Calculated properties

Zn2NiTeO6 (C2/c, monoclinic) | r²SCAN+U | density: 6.32 g/cm³ | energy above competing phases: 46 meV/atom
Ti3CO2 (Fddd, orthorhombic) | r2SCAN meta-GGA | density: 5.23 g/cm³ | energy above competing phases: 51 meV/atom | cohesive energy: 6.75 eV/atom | states at Fermi level: 0.40 per eV per atom
TaNb2B4 (Immm, orthorhombic) | r2SCAN meta-GGA | density: 9.35 g/cm³ | energy above competing phases: 15 meV/atom | cohesive energy: 7.34 eV/atom | states at Fermi level: 0.27 per eV per atom
TiGeO4 (Cmmm, orthorhombic) | r²SCAN+rVV10 | density: 5.20 g/cm³ | energy above competing phases: 13 meV/atom | cohesive energy: 6.02 eV/atom
NaPd6As4 (P-6m2, hexagonal) | r2SCAN meta-GGA | density: 8.73 g/cm³ | energy above competing phases: 29 meV/atom | cohesive energy: 3.79 eV/atom | states at Fermi level: 0.58 per eV per atom
A15 Mo3Sn (Pm-3n, cubic) | DFT (PBEsol) | density: 10.41 g/cm³ | energy above competing phases: 33 meV/atom | states at Fermi level: 0.57 per eV per atom
Pr2Ni2Ag (Cmmm) | r2SCAN meta-GGA | density: 7.88 g/cm³ | energy above competing phases: -6 meV/atom | states at Fermi level: 0.81 per eV per atom
SnSiTe3 (P-31m, trigonal) | r²SCAN+rVV10 | density: 5.59 g/cm³ | energy above competing phases: -25 meV/atom | cohesive energy: 3.35 eV/atom | states at Fermi level: 0.40 per eV per atom
SbTe (P-3m1, trigonal) | vdW-DF3-opt2 | density: 6.43 g/cm³ | energy above competing phases: 1 meV/atom | states at Fermi level: 0.02 per eV per atom
ZnBe3Te4 (P-43m, cubic) | r2SCAN meta-GGA | density: 5.19 g/cm³ | energy above competing phases: 17 meV/atom | cohesive energy: 3.22 eV/atom
RbCO2F (P21/m, monoclinic) | r2SCAN meta-GGA | density: 2.71 g/cm³ | energy above competing phases: 14 meV/atom | cohesive energy: 4.94 eV/atom
Zr2Mo2C3 (C2/m) | r2SCAN meta-GGA | density: 7.40 g/cm³ | energy above competing phases: 6 meV/atom | cohesive energy: 7.12 eV/atom | states at Fermi level: 0.43 per eV per atom
SrAu2Zn4 (Pnma, orthorhombic) | r2SCAN meta-GGA | density: 9.63 g/cm³ | energy above competing phases: 45 meV/atom | cohesive energy: 2.45 eV/atom | states at Fermi level: 0.30 per eV per atom
TlBaVO4 (Pnma, orthorhombic) | r²SCAN+rVV10 | density: 6.35 g/cm³ | energy above competing phases: -4 meV/atom | cohesive energy: 5.62 eV/atom
SmCuSb2 (P4/nmm, tetragonal) | r2SCAN meta-GGA | density: 8.08 g/cm³ | energy above competing phases: -8 meV/atom | states at Fermi level: 0.29 per eV per atom
BaZrN2 (P4/nmm, tetragonal) | r2SCAN meta-GGA | density: 5.83 g/cm³ | cohesive energy: 5.86 eV/atom